{"formula": "AgSbTe2", "sg": "R-3m", "case": "(10-14) surface", "xc": "DFT (r2SCAN)", "work function φ [eV]": 4.3}
{"formula": "Ce3YAu8In4", "sg": "R-3m", "case": "neutral Au vacancy, Au-rich", "xc": "DFT (r2SCAN)", "E_f [eV]": 0.9}
{"formula": "Cu2HgSnTeSe3", "sg": "Cm", "xc": "DFT (r2SCAN)", "B0 [GPa]": 57}
{"formula": "AlSr3As3", "sg": "Cmce", "case": "V_Al^{0} center", "xc": "DFT (r2SCAN)", "change in total supercell magnetisation on introducing a vacancy [μB]": 0.00}
{"formula": "BeCd4Te5 (121) surface", "sg": "I-4", "xc": "DFT (r2SCAN)", "surface energy γ [J/m^2]": 0.4}
{"formula": "TiZr5N6 (011) surface", "sg": "Cmcm", "xc": "DFT (r2SCAN)", "work function φ [eV]": 3.6}
{"formula": "CrB-type MnB (010) surface", "xc": "DFT (r2SCAN)", "remark": "on (010), next to Mn", "r2SCAN dissociative adsorption energy of H2O (adjacent fragments) [eV]": -0.43}
{"formula": "hexagonal Al2BaO4 (0001) surface", "sg": "P6_3", "xc": "DFT (r2SCAN)", "surface energy γ [J/m^2]": 1.2}